Crystal, Space group, Functional, Result
CaS6Sr, "C2, monoclinic", r²SCAN, ⟨q_Bader⟩(Sr) 1.57 e; ⟨q_Bader⟩(Ca) 1.55 e; ⟨q_Bader⟩(S) -0.52 e
Pd4Pt4Sb, "I4/mmm, tetragonal", r²SCAN, ⟨q_Bader⟩(Pd) -0.01 e; ⟨q_Bader⟩(Pt) -0.21 e; ⟨q_Bader⟩(Sb) 0.91 e
Sc2SeZn, "Cmcm, orthorhombic", r²SCAN, ⟨q_Bader⟩(Sc) 1.53 e; ⟨q_Bader⟩(Zn) -1.52 e; ⟨q_Bader⟩(Se) -1.53 e
As2BTi6, "P-62m, hexagonal", r²SCAN, ⟨q_Bader⟩(Ti) 1.02 e; ⟨q_Bader⟩(B) -2.24 e; ⟨q_Bader⟩(As) -1.94 e
BaPt2Al, R-3m, r²SCAN, ⟨q_Bader⟩(Ba) 1.30 e; ⟨q_Bader⟩(Pt) -1.60 e; ⟨q_Bader⟩(Al) 1.90 e
As6Ir2Ni4Sr3, "Immm, orthorhombic", r²SCAN, ⟨q_Bader⟩(Sr) 1.44 e; ⟨q_Bader⟩(Ni) 0.01 e; ⟨q_Bader⟩(Ir) -0.67 e; ⟨q_Bader⟩(As) -0.50 e
Ga2Ir2Zn, "P4/mbm, tetragonal", r²SCAN, ⟨q_Bader⟩(Ir) -1.00 e; ⟨q_Bader⟩(Zn) 0.52 e; ⟨q_Bader⟩(Ga) 0.74 e
Al7Mg5O16, "P2/m, monoclinic", r²SCAN, ⟨q_Bader⟩(Mg) 1.75 e; ⟨q_Bader⟩(Al) 2.59 e; ⟨q_Bader⟩(O) -1.68 e
Br9Cs3Mo2, "P63/mmc, hexagonal", r2SCAN+U+rVV10, ⟨q_Bader⟩(Cs) 0.86 e; ⟨q_Bader⟩(Mo) 1.50 e; ⟨q_Bader⟩(Br) -0.62 e
Ag6CaSn2, "P4/mmm, tetragonal", r²SCAN, ⟨q_Bader⟩(Ca) 1.45 e; ⟨q_Bader⟩(Ag) -0.13 e; ⟨q_Bader⟩(Sn) -0.33 e
GeNi7, "P-6m2, hexagonal", r²SCAN, ⟨q_Bader⟩(Ni) -0.02 e; ⟨q_Bader⟩(Ge) 0.17 e
C17H14NOP, "P-1, triclinic", r2SCAN+rVV10, ⟨q_Bader⟩(C) -0.03 e; ⟨q_Bader⟩(H) 0.10 e; ⟨q_Bader⟩(P) 1.72 e; ⟨q_Bader⟩(O) -1.26 e; ⟨q_Bader⟩(N) -1.35 e
Mg4Sc3Si8O24, P2, r²SCAN, ⟨q_Bader⟩(Mg) 1.77 e; ⟨q_Bader⟩(Sc) 2.01 e; ⟨q_Bader⟩(Si) 3.33 e; ⟨q_Bader⟩(O) -1.66 e
Co2Hf3Rh, "Cmmm, orthorhombic", r²SCAN, ⟨q_Bader⟩(Hf) 1.45 e; ⟨q_Bader⟩(Co) -1.25 e; ⟨q_Bader⟩(Rh) -1.84 e
As6Ge6Na, "C2/m, monoclinic", r²SCAN, ⟨q_Bader⟩(Na) 0.85 e; ⟨q_Bader⟩(Ge) 0.31 e; ⟨q_Bader⟩(As) -0.46 e
Co23Zr6, "Fm-3m, cubic", r²SCAN, ⟨q_Bader⟩(Zr) 1.47 e; ⟨q_Bader⟩(Co) -0.38 e
BaNd2ZnS5, I4/mcm, r²SCAN, ⟨q_Bader⟩(Ba) 1.54 e; ⟨q_Bader⟩(Nd) 1.95 e; ⟨q_Bader⟩(Zn) 0.94 e; ⟨q_Bader⟩(S) -1.28 e
LaO2PaPb, "I4mm, tetragonal", r²SCAN, ⟨q_Bader⟩(Pb) -1.38 e; ⟨q_Bader⟩(La) 1.82 e; ⟨q_Bader⟩(Pa) 2.25 e; ⟨q_Bader⟩(O) -1.34 e
C6H5ClN4, "P21/c, monoclinic", r2SCAN+rVV10, ⟨q_Bader⟩(C) 0.64 e; ⟨q_Bader⟩(H) 0.09 e; ⟨q_Bader⟩(N) -1.04 e; ⟨q_Bader⟩(Cl) -0.12 e
Sc2GaAl2, P4/mbm, r²SCAN, ⟨q_Bader⟩(Sc) 1.39 e; ⟨q_Bader⟩(Ga) -1.75 e; ⟨q_Bader⟩(Al) -0.51 e
O7Sc3W, "C2221, orthorhombic", r2SCAN+U, ⟨q_Bader⟩(Sc) 2.13 e; ⟨q_Bader⟩(W) 2.91 e; ⟨q_Bader⟩(O) -1.33 e
Ba3ScGa2O8, C2/m, r²SCAN, ⟨q_Bader⟩(Ba) 1.59 e; ⟨q_Bader⟩(Sc) 2.11 e; ⟨q_Bader⟩(Ga) 1.86 e; ⟨q_Bader⟩(O) -1.32 e
La2MnO5, "P21/c, monoclinic", r2SCAN+U, ⟨q_Bader⟩(La) 2.15 e; ⟨q_Bader⟩(Mn) 1.98 e; ⟨q_Bader⟩(O) -1.25 e
Sr2Ru2Ge2N, C2/m, r²SCAN, ⟨q_Bader⟩(Sr) 1.39 e; ⟨q_Bader⟩(Ru) -0.23 e; ⟨q_Bader⟩(Ge) -0.55 e; ⟨q_Bader⟩(N) -1.23 e
Ba2O6OsSr, "I4/m, tetragonal", r²SCAN, ⟨q_Bader⟩(Ba) 1.59 e; ⟨q_Bader⟩(Sr) 1.58 e; ⟨q_Bader⟩(Os) 2.57 e; ⟨q_Bader⟩(O) -1.22 e
AlY2Zn2, "Cmmm, orthorhombic", r²SCAN, ⟨q_Bader⟩(Y) 1.50 e; ⟨q_Bader⟩(Zn) -1.03 e; ⟨q_Bader⟩(Al) -0.93 e
Ta2MnFeIr2Zn2, P-4m2, r²SCAN, ⟨q_Bader⟩(Ta) 1.24 e; ⟨q_Bader⟩(Mn) 0.41 e; ⟨q_Bader⟩(Fe) 0.03 e; ⟨q_Bader⟩(Ir) -1.67 e; ⟨q_Bader⟩(Zn) 0.21 e
Au8InMg2, "Immm, orthorhombic", r²SCAN, ⟨q_Bader⟩(Mg) 1.65 e; ⟨q_Bader⟩(Au) -0.53 e; ⟨q_Bader⟩(In) 0.93 e
Ga8PtZr2, "P4/mmm, tetragonal", r²SCAN, ⟨q_Bader⟩(Zr) 1.33 e; ⟨q_Bader⟩(Pt) -1.40 e; ⟨q_Bader⟩(Ga) -0.16 e
BeCaF5K, "C2/c, monoclinic", r²SCAN, ⟨q_Bader⟩(K) 0.90 e; ⟨q_Bader⟩(Ca) 1.69 e; ⟨q_Bader⟩(Be) 1.78 e; ⟨q_Bader⟩(F) -0.87 e
N8NbTi7, "Fm-3m, cubic", r²SCAN, ⟨q_Bader⟩(Ti) 1.83 e; ⟨q_Bader⟩(Nb) 1.92 e; ⟨q_Bader⟩(N) -1.84 e
As3Ba3Pd2, "Cmcm, orthorhombic", r2SCAN+rVV10, ⟨q_Bader⟩(Ba) 1.28 e; ⟨q_Bader⟩(Pd) -0.55 e; ⟨q_Bader⟩(As) -0.91 e